Formula & Space group & Theory & Mean linear thermal expansion at 300 K by HSE06 [10⁻⁶/K] & Mean linear thermal expansion from 300 to 1000 K by HSE06 [10⁻⁶/K] & Mean Grüneisen parameter at 300 K by HSE06 & Thermal pressure coefficient at 300 K by HSE06 [MPa/K] \\
\hline
TiVO$_3$ & R$\bar{3}$, no. 148 & hybrid HSE06, quasi-harmonic to first order & 6.4 & 7.8 & 1.17 & 3.46 \\